With r2SCAN, we obtain for Ca1 Mg2 Zn6 (space group Immm) an intensity reflection coefficient at 450 nm of 71 %, an intensity reflection coefficient at 550 nm of 75 %, an intensity reflection coefficient at 633 nm of 74 % and an intensity reflection coefficient at 650 nm of 74 %.
Calculations on CeRh3 (space group Pm-3m) with r2SCAN yield an interband contribution to ε2 at 3 eV of 23 and an interband contribution to ε2 at 5 eV of 20.
With r2SCAN, we obtain for In4 Mg1 Pd2 Y1 (space group Amm2) an E_f of -0.6 eV atom⁻¹.
Calculations on MnFe3Al4 (space group P4/mmm) with r2SCAN yield an interband contribution to ε2 at 0.5 eV of 43, an interband contribution to ε2 at 0.75 eV of 52, an interband contribution to ε2 at 1 eV of 42, an interband contribution to ε2 at 1.25 eV of 32, an interband contribution to ε2 at 1.5 eV of 29 and an interband contribution to ε2 at 2 eV of 19.